Simulation summary

r2SCAN on HSE06 geometries predicts that a complex of nitrogen incorporated on the oxygen sublattice and hydrogen in an interstitial position (N_O–Hᵢ) in quartz-type germanium dioxide (charge +1, spin 1/2, about C1 symmetry, nucleus: H with 1 N at 1.04 Å, part of the defect, 1.04 Å from the atom with the most spin) has a ¹H isotropic hyperfine coupling constant of -61.6 MHz, a T(¹H) (A∥ = A_iso + 2T) of 29.0 MHz and a spin density integrated over the atom's Voronoi cell of 0.044 electrons. PBEsol on HSE06 geometries predicts that a complex of indium incorporated on the hafnium sublattice and hydrogen in an interstitial position (In_Hf–Hᵢ) in monoclinic hafnium oxide (charge -1, spin 1/2, about C1 symmetry, nucleus: H with 1 O at 0.98 Å and 1 Hf at 2.38 Å, part of the defect, 2.38 Å from the atom with the most spin) (remark: this charge is never the stable one) has a ¹H isotropic hyperfine coupling constant of 7.37 MHz, a T(¹H) (A∥ = A_iso + 2T) of 1.64 MHz and a spin density integrated over the atom's Voronoi cell of 0.012 electrons.